DFT results

Compound & Space group & System & Theory & Remark & Result \\
\hline
monoclinic ZrO2 & P21/c & N on O's site next to Ti on Zr's site, charge -1, on the O site with 4 Zr at 2.15 to 2.27 Å & DFT-r2SCAN & - & Bader atomic charge at a single Zr site (distance to defect centre: 3.0 Å) 2.63 e; Bader atomic charge at a single O site (distance to defect centre: 3.1 Å) -1.27 e; Bader atomic charge at a single O site (distance to defect centre: 3.2 Å) -1.30 e; average Bader charge of 2 O atoms 3.4 Å from the defect center -1.30 e; Bader atomic charge at a single O site (distance to defect centre: 3.5 Å) -1.36 e; Bader atomic charge at a single O site (distance to defect centre: 3.7 Å) -1.36 e \\
Ge(100)-(2×1) with every dimer capped by one OH and one H, the OH groups aligned on one side of the row & - & Zr atom (in C6H18N3Zr; bonded to 3 N, and to O of the surface) of the adsorbed product of the step O-H* + Zr(NMe2)4 → O-Zr(NMe2)3* + HNMe2, surface concentration Γ = 0.78 nm⁻² & r2SCAN on r2SCAN+rVV10 geometries & the product may have lower forms & ground-state Bader charge of Zr 2.40 e; net Bader charge of the core-ionized zirconium atom, core-hole charge included 2.32 e; Bader electrons gained by the adsorbate upon core-hole creation (overestimates the charge transfer) 0.30 \\
uncovered (100) face of copper & - & Zr atom (bonded to 4 Cl, and to 5 Cu of the surface) of intact adsorbed ZrCl4, surface concentration Γ = 0.99 nm⁻² & r2SCAN on r2SCAN+rVV10 geometries & - & ground-state Bader charge of Zr 2.05 e; net Bader charge of the core-ionized zirconium atom, core-hole charge included 1.67 e; Bader electrons gained by the adsorbate upon core-hole creation (overestimates the charge transfer) 1.21 \\
metal–insulator–metal stack of o-Hf$_{0.5}$Zr$_{0.5}$O$_2$ and two W(001) contacts, enriched in oxygen by 6.0 atoms per nm² & - & Zr atom (bonded to 6 O at 2.04 to 2.25 Å; 3.4 Å from the defect's centre; 3.1 Å into the orthorhombic Hf0.5Zr0.5O2 from the electrode's outer plane that the polarization points towards) at C on O's site (in the electrode's outer plane that the polarization points towards) in a stack & DFT-r2SCAN & one small model of the interface; the stack has a lower, rebuilt form; atoms move off their sites & ground-state Bader charge of Zr 2.60 e; number of extra electrons on the core-ionised atom in bands within approximately 1 eV of the Fermi level 0.85 \\
one Zr atom on unsupported monolayer hexagonal BN containing a Stone-Wales defect & - & adsorbed from above & r2SCAN+rVV10 & the atom heals the defect & Bader charge of Zr 0.92 e; Hirshfeld spin moment of Zr 1.70 μB; total magnetisation 2 μB; r$_{min}$(Zr–N) 2.31 Å; r$_{min}$(Zr–B) 2.32 Å \\
boron phosphide & F$\bar{4}$3m, #216 & Zr_B at the (111) CTB, rotation-type twin, total supercell charge +1 & r2SCAN (VASP) & - & Bader charge of Zr at the site nearest the fault plane 1.6 e; minimum Zr–P separation for the site nearest the fault plane 2.338 Å; off-site shift Δr(Zr) at the site closest to the fault 0.91 Å; shortest Zr–P bond length far from the fault 2.336 Å; distance of the Zr atom from its ideal site in the bulk-like region far from the fault 0.88 Å \\